First-principles data

| Formula | Symmetry | Case | Functional | Remark | Result |
|---|---|---|---|---|---|
| [Pd(C2H7NO)(H2O)2]²⁺(aq) | - | square planar, singlet, ligand bound by 1 alcohol OH and 1 amine N, protonated at coordinated alcohol O; ligand, in any protonation state: ethanolamine | ωB97M-V/SMD//B3LYP-D4 with no outer waters | - | Wiberg bond order from Pd to the ligand's amine N 0.51; Wiberg bond order from Pd to the ligand's alcohol OH 0.32; lowest Wiberg bond order from Pd to water 0.25; highest Wiberg bond order from Pd to water 0.30 |
| amorphous In-Ga-Zn oxide (In:Ga:Zn = 1:1:2) | - | O atom (bonded to 2 In and 2 Zn; 3.15 Å from the defect) at an O vacancy holding one H (charge -1; as H on metal; the missing O was bonded to 2 In and 2 Zn; nearest metals Zn at 1.6 Å, In at 1.9 Å, Zn at 2.3 Å, In at 2.8 Å and Zn at 3.5 Å) | HSE06 on r2SCAN geometries | such values missed their lab check; a learned potential made the glass; metals trap two of the electrons, and in HSE06 such forms are almost never as stable as charge +1 | quadrupole coupling C_Q of ¹⁷O 1.53 MHz |
| monoclinic HfO2 | P21/c | interstitial Ta (Ta_i), charge -2, spin 1/2, about C1 symmetry, nucleus: O with 4 Hf at 2.16 to 2.25 Å, 3.06 Å from the atom with the most spin | DD-PBE0 on HSE06 geometries | this charge is never the stable one | isotropic ¹⁷O hyperfine coupling a -52.8 MHz; axial ¹⁷O hyperfine coupling b (A∥ = a + 2b) -8.34 MHz; quadrupole coupling eQVzz/h of ¹⁷O -0.70 MHz; net spin on the atom (in its Voronoi cell) 0.092 electrons |
| hydroxyl-terminated bixbyite Y2O3(111) (3.1 bridging OH nm⁻²) with an additional 4.1 HF nm⁻² adsorbed | - | surface area of 1.94 nm² per cell | r2SCAN+rVV10 | from a provisional projection | mean ICOHP of the intact back bonds to Y before the modification (surface O bonded to 1 H of the added atoms) -4.33 eV; mean ICOHP of the intact back bonds to Y after the modification (surface O bonded to 1 H of the added atoms) -2.48 eV |
| one N atom replacing one O atom in amorphous Ga-Zn oxide (Ga:Zn atomic ratio 1:5) | - | O site, first-shell Zn at 1.82, 2.05, 2.12 and 2.18 Å in the undefected cell | DFT (r2SCAN) | a learned potential made the glass; not checked against measurements, and a related check on crystals missed; a single hole may be bound too weakly; one site in one model; the holes would rather be in the valence band | transition level below conduction band (+1/0) 1.41 eV; transition level above valence band (+1/0) -0.11 eV |
| Cu2O(100) surface bearing 5.6 bridging OH groups per nm², representing the native oxide of copper | - | reaction O-H* + Hf(NMe2)4 → O-Hf(NMe2)3* + HNMe2 (Hf(NMe2)4 = tetrakis(dimethylamido)hafnium) at a full inhibitor layer of 3-hexyne (bound by hexyne + H* → C6H11*; 2.8 per nm²), less one molecule per cell,, surface cell area 1.43 nm², p = 10 Pa | transition-state theory on HSE06-D3(BJ)//r2SCAN+rVV10 | not checked against measurements; with estimated vibrations | Arrhenius activation energy of the reaction from the adsorbed state (250 °C) 0.64 eV; log10 of the rate constant of the reaction from the adsorbed state in s⁻¹ (250 °C) 2.5; log10 of the reverse rate constant in s⁻¹ (250 °C) 3.3; log10 of the reaction probability per collision (250 °C) -9.1 |
| reaction Al(hfac)I* → Al(hfac)* + I* on Al-terminated θ-CuAl2(001) | - | hfac: hexafluoroacetylacetonate | RPBE//rev-vdW-DF2 | this method puts whole depositions too far uphill | reaction energy (each species adsorbed separately) 0.64 eV |
| CH3CC(ads) → CH2CC(ads) + H(ads) on IrAl(110) with mixed Al/Ir termination | - | - | r2SCAN+rVV10//rev-vdW-DF2 | the same calculation in rev-vdW-DF2 missed its lab check | activation barrier from the adsorbed reactant 1.07 eV |
| 4H-SiC | - | Hg-for-Si substitution (HgSi), charge-state-specific ground-state geometry | hybrid DFT (HSE06) | not checked against measurements | change in formation energy at a hydrostatic volume change of -1.5% (charge -2, Fermi level at the valence band top) 266 meV; change in formation energy at a hydrostatic volume change of +1.5% (charge -2, Fermi level at the valence band top) -262 meV; change in formation energy at -2% biaxial strain in the (001) plane (charge -2, Fermi level at the valence band top) 463 meV; change in formation energy at +2% biaxial strain in the (001) plane (charge -2, Fermi level at the valence band top) -807 meV; change in formation energy at -1% strain under uniaxial stress along [100] in the most favourable orientation (charge -2, Fermi level at the valence band top) -15 meV; change in formation energy at +1% strain under uniaxial stress along [100] in the most favourable orientation (charge -2, Fermi level at the valence band top) -199 meV |
| Bi cluster with 3 atoms on Cu(100) | - | lowest-energy structure found, unreacted with the surface | DFT (PBEsol) | the same calculation in r2SCAN+rVV10 missed its lab check | binding energy per atom against isolated adatoms (positive if bound) 0.10 eV; energy to detach one atom as an isolated adatom 0.06 eV; binding energy per atom against free atoms (positive if bound) 3.76 eV |
| amorphous In-Zn-O with In:Zn = 1:3 | - | O atom (bonded to 2 In and 2 Zn; 3.14 Å from the defect) at interstitial H (charge +1; as a hydroxyl; nearest metals Zn at 2.5 Å, Zn at 2.5 Å, Zn at 2.6 Å, Zn at 2.6 Å and Zn at 2.6 Å) | LAK on r2SCAN geometries | such values missed their lab check; a learned potential made the glass; includes a lasting rearrangement of the glass | quadrupole coupling C_Q of ¹⁷O 1.58 MHz |
| the aqueous cleavage of the Sn-O bond of Sn(OH)3-OSi(OH)3 (a cluster model of a silicate of Sn) by HF2⁻ | - | 3 further explicit waters, etchant at 1 mol/L, a path on which the metal first binds the new group | r2SCAN-D4/SMD//B3LYP-D4 | this method missed its lab check; includes the metal's uptake of water; the metal may hold too few waters; forms with a further bridge, which can be much lower, were left out | Gibbs energy of the third intermediate relative to the separated reactants (with the bond whole and a new group other than water on the metal, 25 °C) -91.9 kJ/mol; Gibbs energy of the fourth transition state relative to the separated reactants (Sn-O breaks, 25 °C) -62.4 kJ/mol; Gibbs energy of the product complex relative to the separated reactants (25 °C) -100.3 kJ/mol |
| (Ca, Si)-codoped w-GaN with Ca on 25% and Si on 25% of cation sites | - | cell and ions relaxed to zero stress, one Ga24Ca12Si12N48 SQS cell, single ferroelectric domain | DFT (PBEsol) | not checked against measurements | elastic constant C11 227 GPa; elastic constant C12 114 GPa; elastic constant C13 101 GPa; elastic constant C33 242 GPa; elastic constant C44 71 GPa |
| CuAu-ordered GaAlAs2 | - | H-for-As substitution (HAs), atomically ordered alloy | r2SCAN with HSE06 band edges | - | transition level above valence band (+2/0) 0.67 eV; transition level below conduction band (+2/0) 1.18 eV; transition level above valence band (0/-2) 1.32 eV; transition level below conduction band (0/-2) 0.53 eV |
| H2O/Rh(211) | - | - | r2SCAN+rVV10//rev-vdW-DF2 | the same calculation in rev-vdW-DF2 missed its lab check; the slab's lower magnetic state isn't used | adsorption energy (negative if bound) -0.80 eV |
| Cl substitutional at the Se site of freestanding single-layer InSe | - | - | r2SCAN+rVV10 | depends on the cell's size; such values missed their lab check | transition level above valence band (0/-1) 1.69 eV; transition level below conduction band (0/-1) 0.38 eV; transition level relative to the vacuum level (0/-1) -4.58 eV |
| the gas-phase dissociation Me2S2 → CH3SSCH2 + H | - | parent molecule: dimethyl disulfide | ωB97M-V//ωB97X-D3(BJ) | not checked against measurements | bond dissociation energy at 0 K 4.04 eV |
| AlCl3 adsorbed on hydroxylated monoclinic ZrO2(-111), with 2.3 terminal OH, 2.3 bridging OH and 2.3 H2O per nm² | - | coverage 0.75 per nm², intact | rev-vdW-DF2//r2SCAN+rVV10 | not checked against measurements; distant slab atoms move, so it may depend on the cell's size; counts from the monomer, though the vapour can be largely dimers; a bond of the surface opens | adsorption energy (negative if bound) -2.99 eV |
| hydroxylated α-Al2O3(0001), with 15.3 bridging OH per nm² | - | band of the Al-O stretch of OH bonded to two Al (mixed with the motion of the slab's own bonds; 3 modes per cell) at the reacting site after the step O-H* + HfI4 → O-HfI3* + HI, 1.4 nm² cell | rev-vdW-DF2 | not checked against measurements; the product may have lower forms; less sure, as it couples to atoms that were held | infrared intensity (per cell, field normal to the surface) 21 km/mol |
| B_N defect in a freestanding h-BN monolayer | - | - | r2SCAN+rVV10 | such values missed their lab check | transition level above valence band (+1/0) -0.44 eV; transition level relative to the vacuum level (+1/0) -6.48 eV; transition level above valence band (0/-1) 3.11 eV; transition level relative to the vacuum level (0/-1) -2.93 eV |
| adsorbed TiHF3 + adsorbed H → adsorbed TiF3 + adsorbed H2 on Al-terminated Al3Ti(110) | - | - | r2SCAN+rVV10//rev-vdW-DF2 | the same calculation in rev-vdW-DF2 missed its lab check; the saddle is only one stage's, and another may be higher; DFT didn't follow the whole path | activation barrier from the separately adsorbed reactants 0.87 eV |
| HCl adsorbed on Cl-precovered Mo(110) with 8.9 Cl atoms per nm² | - | in-plane cell area 1.12 nm² | rev-vdW-DF2 | this method missed its lab check on clean surfaces | adsorption energy (negative if bound) -0.19 eV |
| amorphous indium gallium zinc oxide (In:Ga:Zn = 1:4:1 in atomic ratio) with interstitial hydrogen | - | - | DFT (r2SCAN) | a learned potential made the glass; the activation energy is too high, to judge by measurements | standard deviation over samples of the long-range migration barrier from the deepest site (charge +1) 0.14 eV |
| a-InGaZnO4 at a low density of 4.75 g/cm³ | - | Ga atom (bonded to 4 O; 3.29 Å from the defect) at interstitial H (charge -1; as H on metal; nearest metals Ga at 1.6 Å, Zn at 2.4 Å, Ga at 3.3 Å, Zn at 3.4 Å and Zn at 3.5 Å) | DFT (r2SCAN) | not checked against measurements; a learned potential made the glass; usually not the lowest form at this charge; without the cell's charged background, about 0.2 eV higher per unit of positive charge; with the core hole its sign may differ | initial-state Ga 1s binding-energy shift (relative to its element's mean in the defect-free film) -0.18 eV; initial-state Ga 1s binding-energy shift (relative to the same atom without the defect) -0.16 eV |
| gas-phase reaction e + InHF → InF + H⁺ + 2e | - | - | PBE0-D3(BJ)//ωB97X-D3(BJ) | not checked against measurements | thermochemical threshold energy at 0 K 14.34 eV |
| reactant complex of the gas-phase reaction MoH2Cp2 + B(OH)(OSiH3)2 → MoH(OB(OSiH3)2)Cp2 + H2 | - | singlet; second reactant: a molecular model of boron's hydroxyl; surface modeled: silica | ωB97X-D3(BJ) | - | H-H distance (bond that the reaction forms) 1.77 Å; H-H Mayer bond order (bond that the reaction forms) 0.06 |
| c-Si | - | substitutional Fe (FeSi), q = -1, 1 unpaired spin, defect density 1e20 cm⁻³, without phonon-carrier scattering | r2SCAN + T-matrix and Boltzmann transport | this method missed its lab check on dopants that give free carriers; leaves out scattering by the defect's spin or reorientation; rough, as its electronic state depends on the k-points | lattice thermal conductivity at 200 K 48.0 W/(m K); lattice thermal conductivity at 400 K 35.6 W/(m K); lattice thermal conductivity at 600 K 28.0 W/(m K) |
| cubic RuAl | Pm-3m | Au-for-Al substitution (AuAl) | RPBE on r2SCAN geometries | not checked against measurements | solution energy (against bulk Au and bulk Al) 2.66 eV |
| CoSi2 | Fm-3m | Hf on Si's site | DFT (PBEsol) | not checked against measurements | formation energy relative to that of Hf's most stable site (extreme Co-rich limit, where a native defect costs no energy) 0.03 eV; formation energy relative to that of Hf's most stable site (extreme Si-rich limit, where a native defect costs no energy) 0.46 eV; formation energy relative to that of Hf's most stable site (chemical potentials midway between their two extremes) 0.25 eV |
| bare W(110) surface | - | S atom (bonded to H and C, and to 2 W of the surface) of intact adsorbed PhSH, areal coverage of 0.88 per square nanometer | PBEsol ΔSCF on r2SCAN+rVV10 geometries | not checked against measurements; at best metastable, as a reacted form is lower | core-level S 2p3/2 binding-energy shift (relative to S bonded to H and C in gaseous PhSH, after adding the adsorbate-free surface's work function) -0.32 eV |
| amorphous In-Ga-Zn oxide (In:Ga:Zn = 2:3:1) | - | metal with a share of the trapped electrons at an O vacancy holding one H (charge -1; with two electrons trapped on metals) | LAK ΔSCF on r2SCAN geometries | not checked against measurements; a learned potential made the glass; most sites may ionize in a larger cell; some sites include a lasting rearrangement of the glass; most sites are probably less stable than at charge +1 | scatter (1σ) of the core-level In 3d binding-energy shift (over 5 sites where that is In) 0.37 eV |
| amorphous In-Zn-O with In:Zn = 1:5 | - | O atom (bonded to 1 In and 2 Zn; to 1 In and 3 Zn without the defect; 3.49 Å from the defect) at an O vacancy (charge 0; the missing O was bonded to 1 In and 4 Zn; nearest metals Zn at 1.7 Å, Zn at 1.7 Å, In at 2.3 Å, Zn at 2.3 Å and Zn at 2.4 Å) | DFT (r2SCAN) | such values missed their lab check; a learned potential made the glass; it may ionize in a larger cell; the sign means little, as η is near 1 | quadrupole coupling C_Q of ¹⁷O 3.77 MHz; field-gradient asymmetry η 0.93 |